Simulation summary

Formula  Space group  System  Method  Remark  Number density of defects degrading the 300 K lattice thermal conductivity by 10% [cm⁻³]  Number density of defects degrading the 300 K lattice thermal conductivity by 50% [cm⁻³]
alpha-Ga2O3  R-3c  interstitial Ni, charge +2, 2 unpaired electrons, no free-carrier scattering, averaged over directions  PBEsol (partly with r²SCAN force constants) + T-matrix and Boltzmann transport  the same calculation in r2SCAN missed its lab check on dopants that give free carriers; the defect's scattering is probably a little low; leaves out scattering by the defect's spin or reorientation  4.3e+19  7.3e+20